{"formula": "WO3", "sg": "P21/c", "case": "Re on W's site", "xc": "HSE", "remark": "spin-orbit coupling matters here, and is left out; not converged with the cell's size; less sure for a partly filled d or f shell; a lower state may be missing; a charge may not be stable; the host's gap is unsure", "(0/+1) CTL above the VBM [eV]": 2.57, "donor ionization energy (0/+1) [eV]": 0.59, "acceptor ionization energy (-1/0) [eV]": 2.68, "(-1/0) CTL below the CBM [eV]": 0.48}